1. Gd,F-codoped polar orthorhombic ZrO2 (Pca2₁) with Gd on 6.25% of cation sites and F on 3.12% of anion sites, stress-free, one SQS (Zr30Gd2O62F2), homogeneous switching, polar layers become spacers and spacers become polar: r2SCAN+rVV10 (remark: 4f levels left out) volume per cation at the transition state 34.55 Å³, calculated band-gap energy (at the transition state) 4.61 eV
2. amorphous Si3N4 with 4.3 NH2 and 4.3 NH per nm², reaction Ru(chd)(CO)3 → Ru(chd)(CO)2* + CO (Ru(chd)(CO)3 = tricarbonyl(1,3-cyclohexadiene)ruthenium) at a full inhibitor layer of acetylacetone (enol) (bound by Hacac + NH2* → C5H7O2* + NH3; 3.4 per nm²), 1.16 nm² cell, gas at 10 Pa: transition-state theory on rev-vdW-DF2//r2SCAN+rVV10 (remark: not checked against measurements; from a constrained structure, not a true saddle; its edge-sharing tetrahedra may be unusually reactive; one patch of a glass that a learned potential made; the slab has a lower form; with estimated vibrations) log10 of the rate constant from the adsorbed state in s⁻¹ at 250 °C -41.1
3. wurtzite AlN with B on 16.7% of the cation sites, stress-free, one quasi-random Al40B8N48 cell: HSE06 hybrid DFT (remark: the same calculation in r2SCAN+rVV10 missed its lab check) ε∞ (E ⊥ c) 4.26, extraordinary component of the high-frequency dielectric tensor, E ∥ c 4.43
4. tungstic oxide (WO3) [P21/c, monoclinic], hafnium on the tungsten site: r2SCAN meta-GGA number of unpaired electrons in the +2 charge state 0.0, number of unpaired electrons in the +1 charge state 1, number of unpaired electrons in the 0 charge state 0.0, number of unpaired electrons in the -2 charge state 0.0
5. thermal ALD of RuAl on Al-terminated RuAl(100) from Ru(EtCp)2, then AlH(CH3)2, doses: 10 Pa for 2 s then 100 Pa for 10 s, with 5 s purges: a mean-field microkinetic model on optB88-vdW//rev-vdW-DF2 (worse than guessing on published processes) (remark: this model missed its lab check; depends on steps whose barriers are unknown; the model has no sink for the precursor's carbon, so any that stays limits growth; the cycles deposit an excess of the co-reactant's metal, with solid Al4C3 favoured; the co-reactant alone keeps depositing its own metal) net growth per cycle (GPC) of Al at 300 °C 5.0 atoms/nm², net growth per cycle (GPC) of Ru at 300 °C 0.00 atoms/nm²
6. InF3(01-12), reaction In* + 3 F* + 2 Hacac(g) → In vacancy + InF(acac)2(g) + 2 HF(g) at a top In atom (originally bonded to 6 F), 1.17 nm² cell: r2SCAN+rVV10 (remark: this method missed its lab check on which materials etch) ΔE_rxn per atom removed (overall reaction) 3.73 eV
7. reaction 5 TiSi(s) + Si2Cl6(g) → 7/2 TiSi2(s) + 3/2 TiCl4(g): RPBE//rev-vdW-DF2 (remark: this method missed its lab check, putting depositions too far uphill) reaction energy from total electronic energies -1.03 eV, Gibbs free energy change at 200 °C for gaseous reactants and products each at 1 bar -1.54 eV, Gibbs free energy change at 300 °C for gaseous reactants and products each at 1 bar -1.64 eV, Gibbs free energy change at 400 °C for gaseous reactants and products each at 1 bar -1.73 eV
8. aqueous-phase reaction of F⁻ with GeH(SiH3)2-H (SiGe cluster model) that breaks the Ge-H bond, direct reaction in 1 M etchant without forming an adduct, 3 extra explicit solvent waters: B3LYP-D4/C-PCM (remark: this method missed its lab check; ωB97M-V's barriers for Ge and SiGe are far above those from measured etch rates) ΔG at 25 °C from the lower to the upper of the two points defining the ωB97M-V barrier 197.0 kJ/mol
9. H-covered Si(110), reaction SiCl4(g) + H* → SiCl3* + HCl(g) (exchange with a surface group; the two bonds swap partners) at a surface Si atom, 1.25 nm² cell: transition-state theory on r2SCAN+rVV10 (remark: not checked against measurements; another reaction may be faster) base-10 logarithm of the per-site rate (s⁻¹, per free site) of barrier crossing from the gas at 1 Torr and 400 °C -16.6, base-10 logarithm of the per-site rate (s⁻¹, per free site) of barrier crossing from the gas at 1 Torr and 600 °C -12.1, base-10 logarithm of the per-site rate (s⁻¹, per free site) of barrier crossing from the gas at 1 Torr and 800 °C -9.3, base-10 logarithm of the per-site rate (s⁻¹, per free site) of barrier crossing from the gas at 1 Torr and 1000 °C -7.3, common logarithm of the rate constant in s⁻¹ for the adsorbed reactant to cross the barrier at 400 °C -7.6, common logarithm of the rate constant in s⁻¹ for the adsorbed reactant to cross the barrier at 600 °C -2.9
10. amorphous form of InGaZnO4, O atom (neighbours Ga at 1.93 Å (which has 4 O), Zn at 2.01 Å (5 O), Zn at 2.06 Å (4 O), In at 2.23 Å (6 O); 3.59 Å from the defect) at an O vacancy (charge +2; the missing O was bonded to 1 In and 3 Zn; nearest metals Zn at 2.0 Å, In at 2.2 Å, Zn at 2.4 Å, Zn at 2.7 Å and Zn at 3.3 Å): HSE06 ΔSCF on r2SCAN geometries (remark: not checked against measurements; a learned potential made the glass; includes a lasting rearrangement of the glass; without the cell's charged background, about 0.2 eV higher per unit of positive charge) O 1s core-level shift (CLS) from the mean O binding energy in the pristine film 0.35 eV
11. the reaction AlCl2* → AlCl* + Cl* on Mo(111): optB88-vdW//rev-vdW-DF2 (remark: the same calculation in rev-vdW-DF2 missed its lab check) activation barrier relative to the adsorbed reactant 0.14 eV
12. 2-atom tantalum nucleus on the surface of monolayer MoS2, no reaction with the surface: DFT (PBEsol) (remark: the same calculation in r2SCAN+rVV10 missed its lab check; a much lower form may have been missed; rests on an intact structure that is metastable against reacting with the surface; the heaped form may be barely stable, or a saddle) energy of the heaped or upright form less the flat-lying form 1.47 eV